{"formula": "(11-20) hexagonal La2O3 surface", "sg": "P-3m1, trigonal", "case": "5.9 Å film", "xc": "MACE-MPA-0 (machine-learned potential)", "γ_surf [J/m^2]": 1.1}
{"formula": "(110) rock salt CsCl surface", "case": "9.7 Å film", "xc": "MS2", "remark": "doubtful: it includes the strain energy of another functional's geometry", "γ_surf [J/m^2]": 0.2}
{"formula": "PdTe2", "sg": "P-3m1", "case": "(10-10) surface, 17.6 Å film", "xc": "DFT-PBE", "γ_surf [J/m^2]": 0.4}
{"formula": "(11-20) SrHfSbBi surface", "sg": "R3m, rhombohedral", "case": "6.4 Å film", "xc": "DFT-PBEsol", "γ_surf [J/m^2]": 0.9}
{"formula": "Mg3STe2", "sg": "P-3m1", "case": "(11-20) surface, 8.0 Å film", "xc": "PET-OMat-S (machine-learned potential)", "γ_surf [J/m^2]": 0.4}
{"formula": "(110) Heusler Ni2MnSn surface", "case": "8.4 Å film", "xc": "DFT-PBEsol", "γ_surf [J/m^2]": 1.5}
{"formula": "(10-10) Re3Co surface", "sg": "P6_3/mmc, hexagonal", "case": "4.6 Å film", "xc": "r2SCAN+rVV10", "γ_surf [J/m^2]": 3.8}
{"formula": "(100) In2GaAs3 surface", "sg": "Imm2, orthorhombic", "case": "8.4 Å film", "xc": "SevenNet-l3i5 (machine-learned potential)", "γ_surf [J/m^2]": 0.4}
{"formula": "(010) Ta2NbN3 surface", "sg": "Ima2, orthorhombic", "case": "8.9 Å film", "xc": "DFT-PBE", "remark": "doubtful: it includes the strain energy of another functional's geometry", "γ_surf [J/m^2]": 3.2}
{"formula": "zinc-blende InSb", "sg": "F-43m", "case": "(110) surface, 6.9 Å film", "xc": "DFT-PBE", "remark": "doubtful: it includes the strain energy of another functional's geometry", "γ_surf [J/m^2]": 0.4}
{"formula": "PdPt5Ge3", "sg": "Amm2", "case": "(010) surface, 17.6 Å film", "xc": "PET-OMat-S (machine-learned potential)", "γ_surf [J/m^2]": 1.2}
{"formula": "TaWN2", "sg": "P-6m2", "case": "(11-20) surface, 8.7 Å film", "xc": "PET-MAD-S 1.6 (machine-learned potential)", "γ_surf [J/m^2]": 2.3}
{"formula": "(001) BaPtAs surface", "sg": "P2_13, cubic", "case": "13.4 Å film", "xc": "PET-OMAD-S (machine-learned potential)", "γ_surf [J/m^2]": 0.7}
{"formula": "(10-11) Al2S3 surface", "sg": "R-3c, rhombohedral", "case": "5.0 Å film", "xc": "DFT-PBEsol", "γ_surf [J/m^2]": 0.6}
{"formula": "(100) MnP-type NiGe surface", "case": "10.6 Å film", "xc": "SevenNet-0 (machine-learned potential)", "γ_surf [J/m^2]": 1.4}
{"formula": "(001) rock salt ScS surface", "sg": "Fm-3m, cubic", "case": "15.4 Å film", "xc": "DFT-PBEsol", "γ_surf [J/m^2]": 0.6}
{"formula": "tetragonal YBa2Cu3O6", "sg": "P4/mmm", "case": "(101) surface, 7.4 Å film", "xc": "MACE-MPA-0 (machine-learned potential)", "γ_surf [J/m^2]": 0.8}
{"formula": "SrBiO2Cl", "sg": "Cmcm", "case": "(100) surface, 8.5 Å film", "xc": "PBE+D3(BJ)", "remark": "doubtful: it includes the strain energy of another functional's geometry", "γ_surf [J/m^2]": 1.2}
{"formula": "(001) RuCoSi2 surface", "sg": "P2_1, monoclinic", "case": "9.1 Å film", "xc": "DFT (LDA)", "remark": "doubtful: it includes the strain energy of another functional's geometry", "γ_surf [J/m^2]": 2.2}
{"formula": "(100) TiO2-II surface", "sg": "Pbcn, orthorhombic", "case": "4.6 Å film", "lab value": "TiO2 (rutile, P42/mnm): mean surface energy 2.2 J/m² (calorimetry)", "xc": "PET-OMat-S+D3(BJ) (machine-learned potential)", "γ_surf [J/m^2]": 1.5}
{"formula": "(110) NaCl-type NaBr surface", "case": "10.5 Å film", "lab value": "NaBr (Fm-3m): surface energy 0.178 J/m² ((001) face, extrapolated to 0 K, cleavage or contact angle)", "xc": "AM05", "γ_surf [J/m^2]": 0.3}
{"formula": "In2PSb", "sg": "R3m", "case": "(11-20) surface, 4.4 Å film", "xc": "PET-MAD-S 1.6 (machine-learned potential)", "γ_surf [J/m^2]": 0.4}
{"formula": "AuGaAl", "sg": "F-43m", "case": "(110) surface, 8.6 Å film", "xc": "PET-OMat-S (machine-learned potential)", "γ_surf [J/m^2]": 0.9}
{"formula": "(001) Cu surface", "sg": "Fm-3m, cubic", "case": "9.1 Å film", "lab value": "Cu (Fm-3m): mean surface energy 1.72 J/m² (polycrystal)", "xc": "SevenNet-0 (machine-learned potential)", "γ_surf [J/m^2]": 1.5}
{"formula": "(11-20) Cd2MgS3 surface", "sg": "P3m1, trigonal", "case": "8.2 Å film", "xc": "TPSS", "remark": "doubtful: it includes the strain energy of another functional's geometry", "γ_surf [J/m^2]": 0.4}
{"formula": "(010) In2AlP2As surface", "sg": "Cm, monoclinic", "case": "8.2 Å film", "xc": "DFT-PBEsol", "γ_surf [J/m^2]": 0.7}
{"formula": "(11-20) LaAgO2 surface", "sg": "P6_3/mmc, hexagonal", "case": "5.8 Å film", "xc": "DFT-PBE", "γ_surf [J/m^2]": 0.7}
{"formula": "(11-20) Ga3AlN4 surface", "sg": "P3m1, trigonal", "case": "7.9 Å film", "xc": "DFT-PBEsol", "γ_surf [J/m^2]": 2.0}
{"formula": "(11-20) WC-type NbN surface", "sg": "P-6m2, hexagonal", "case": "10.3 Å film", "xc": "SevenNet-l3i5 (machine-learned potential)", "γ_surf [J/m^2]": 2.8}
{"formula": "(110) Li2ClF surface", "sg": "P4/mmm, tetragonal", "case": "11.9 Å film", "xc": "DFT-PBEsol", "remark": "doubtful: it includes the strain energy of another functional's geometry", "γ_surf [J/m^2]": 0.0}
{"formula": "InGa4As4Sb", "sg": "R3m", "case": "(11-20) surface, 6.2 Å film", "xc": "DFT-r2SCAN", "remark": "doubtful: it includes the strain energy of another functional's geometry", "γ_surf [J/m^2]": 0.6}
{"formula": "(001) Ta2NbSi6 surface", "sg": "C222, orthorhombic", "case": "6.6 Å film", "xc": "DFT-PBEsol", "γ_surf [J/m^2]": 2.6}